First-principles data

orthorhombic ordered Al0.5Ga0.5P0.75As0.25 (Amm2, orthorhombic)
functional: DFT-LDA
volume per atom: 21 A^3/atom